Computed values

r2SCAN meta-GGA gives tetragonal FeNi4Cu3 (No. 139) a magnetization M of 0.63 μ_B/atom.
r2SCAN meta-GGA gives orthorhombic Sc3Hf5 (No. 25) a magnetization M of 0.03 μ_B/atom.
r2SCAN meta-GGA gives orthorhombic LiEuGe2 (No. 62) a magnetization M of 0.00 μ_B/atom.
r2SCAN+U predicts that AcCrRuO6 (C2) has a magnetization M of 0.00 μ_B/atom.
r2SCAN+U+rVV10 predicts that orthorhombic Rb2NaCuBr5 (No. 36) has a magnetization M of 0.11 μ_B/atom.
r2SCAN+U+rVV10 predicts that trigonal CsInVCl6 (No. 149) has a magnetization M of 0.00 μ_B/atom.
r2SCAN meta-GGA gives Ti2IrAl (F-43m) a magnetization M of 0.50 μ_B/atom.
r2SCAN+U predicts that monoclinic Tl2AgPuCl6 (No. 14) has a magnetization M of 0.50 μ_B/atom.
r2SCAN+U predicts that monoclinic LiFe(SeO4)2 (No. 12) has a magnetization M of 0.00 μ_B/atom.
r2SCAN+U+rVV10 predicts that triclinic NaCrGe2Cl8 (No. 2) has a magnetization M of 0.25 μ_B/atom.
r2SCAN meta-GGA predicts that Y2CuAl3 (Cm) has a magnetization M of 0.09 μ_B/atom.
r2SCAN+rVV10 gives monoclinic Tl2PaNp2Se6 (No. 12) a magnetization M of 0.00 μ_B/atom.
r2SCAN meta-GGA predicts that monoclinic V2RhGe (No. 11) has a magnetization M of 0.12 μ_B/atom.
r2SCAN+U gives BaNi(CO3)2 (R-3) a magnetization M of 0.00 μ_B/atom.
r2SCAN meta-GGA predicts that CrAl10 (Fd-3m) has a magnetization M of 0.10 μ_B/atom.
r2SCAN meta-GGA predicts that tetragonal YCo4As2 (No. 136) has a magnetization M of 0.86 μ_B/atom.
r2SCAN+rVV10 predicts that orthorhombic Sr2BiMnSe5 (No. 36) has a magnetization M of 0.44 μ_B/atom.
r2SCAN+rVV10 predicts that K2U2SnSe6 (C2/m) has a magnetization M of 0.36 μ_B/atom.
r2SCAN meta-GGA predicts that TiV3Ru4 (Pmmm) has a magnetization M of 0.28 μ_B/atom.
r2SCAN meta-GGA predicts that orthorhombic V3CrRu4 (No. 47) has a magnetization M of 0.55 μ_B/atom.
r2SCAN+U predicts that CaEuCr2O6 (Pmn21) has a magnetization M of 1.10 μ_B/atom.
r2SCAN meta-GGA predicts that tetragonal CoIr3 (No. 123) has a magnetization M of 0.51 μ_B/atom.
r2SCAN+rVV10 predicts that orthorhombic RbMnZrSe3 (No. 63) has a magnetization M of 0.67 μ_B/atom.
r2SCAN+U+rVV10 predicts that rhombohedral Cd2VCl6 (No. 148) has a magnetization M of 0.00 μ_B/atom.
r2SCAN meta-GGA predicts that triclinic CaLa4Co2 (No. 2) has a magnetization M of 0.00 μ_B/atom.
r2SCAN+U predicts that RbZn2NpCl8 (R-3) has a magnetization M of 0.33 μ_B/atom.
r2SCAN+rVV10 gives Rb4LiCe3Te8 (R-3m) a magnetization M of 0.00 μ_B/atom.
r2SCAN meta-GGA predicts that tetragonal Tl2CuCdF6 (No. 139) has a magnetization M of 0.00 μ_B/atom.
r2SCAN meta-GGA gives orthorhombic Sc3RhSi3 (No. 62) a magnetization M of 0.03 μ_B/atom.
r2SCAN+U predicts that Ca2NiWO6 (C2/m) has a magnetization M of 0.00 μ_B/atom.
r2SCAN+U+rVV10 gives layered double perovskite Cs4Bi2MnCl12 a magnetization M of 0.00 μ_B/atom.
r2SCAN+U+rVV10 gives Rb4MnBr7 (C2/m) a magnetization M of 0.00 μ_B/atom.